With RPBE//rev-vdW-DF2, we obtain for the reaction CH2CCCHCHCH* + O* → CH2CCCHCHC* + OH* on the Rh(211) surface an activation barrier from the separately adsorbed reactants of 1.34 eV.

Calculations on the aqueous conversion of [Al(H2P2O7)(H2O)5]⁺ (octahedral, singlet, ligand bound by 1 phosphoryl O, protonated at phosphoryl O ×2) to [Al(H2P2O7)(H2O)4]⁺ (octahedral, singlet, ligand bound by 2 phosphoryl O, protonated at phosphoryl O ×2) (balanced by liquid water; ligand, in any protonation state: pyrophosphate) with ωB97M-V/SMD//B3LYP-D4 with 12 explicit outer waters and a learned potential's vibrations (remark: not checked against measurements; unsure by about 10 kJ/mol) yield a standard Gibbs energy change at 25 °C of 3.0 kJ/mol.

With HSE06+rVV10 on r2SCAN+rVV10 geometries, we obtain for single Mn atom on freestanding pristine monolayer 1H-WSe2 (remark: the same calculation in r2SCAN+rVV10 missed its lab check) a binding energy (at its deepest site, against the free atom, positive if bound) of 0.27 eV and an energy relative to the free atom (at the transition state for passing through) of 1.16 eV.

With B3LYP-D4/C-PCM, we obtain for Ge–H cleavage of Ge(GeH3)2(OH)-H by OH⁻ (germanium cluster model, aqueous) (3 extra explicit H2O, [etchant] = 1 M, associative pathway) (remark: this method missed its lab check; rough, as its top isn't a saddle; ωB97M-V's barriers for Ge and SiGe are far above those from measured etch rates) a Gibbs energy rise at 25 °C (between the two points that set ωB97M-V's barrier) of 118.0 kJ/mol.

With PBEsol ΔSCF on r2SCAN+rVV10 geometries, we obtain for a Ga atom (in C2H6Ga; bonded to 2 C, and to Si of the surface) of reacted GaMe3 (split into C2H6Ga (on Si) and CH3 (on Si)) on F-covered Si(100)-p(2×1) with all dimers doubly occupied (one F per dimer Si) (areal coverage of 0.85 per square nanometer) (remark: its lab check passed, but had no case like this; its calibration, in a metal, may not carry over; other products may be lower) a core-level Ga 2p3/2 binding energy (from the vacuum level of the adsorbate-free surface, calibrated to one measured line) of 1122.68 eV.

Calculations on wet-chemical Si-H bond oxidation by aqueous PAA (peracetic acid) in a Si(SiH3)2(OH)-H cluster representing silicon (stepwise oxidative pathway, 1 M etchant, 3 added explicit waters) with LC-ωPBE-D3(BJ)/SMD//B3LYP-D4 (remark: this method missed its lab check; the change with temperature is unreliable) yield a log10 of the Eyring rate per bond in s⁻¹ (80 °C, 1 mol/L of etchant) of -5.4.

Calculations on the gas-phase dissociative ionization e⁻ + AlMe3(py) → AlMe2(py) + CH3⁺ + 2 e⁻ (py: pyridine) with PBE0-D3(BJ)//ωB97X-D3(BJ) (remark: not checked against measurements) yield a thermochemical threshold energy at 0 K of 12.96 eV.

Calculations on gaseous CoH2Cl⁺ (quartet, rearranged, cation of: chlorodihydridocobalt) with ωB97X-D3(BJ) yield a Hirshfeld charge on the Co atom of 0.78 e, a Hirshfeld charge on each H atom of 0.12 e, a Hirshfeld charge on the Cl atom of -0.02 e, a Hirshfeld spin population on the Co atom of 2.69, a Hirshfeld spin population on each H atom of 0.01 and a Hirshfeld spin population on the Cl atom of 0.29.